Computed values

Task: estimate the HSE12s result for Ta2Mo2S7Te (P3m1, no. 156).
Answer: electronic density of states near the Fermi level (within about 0.4 eV) 0.324 states/eV per atom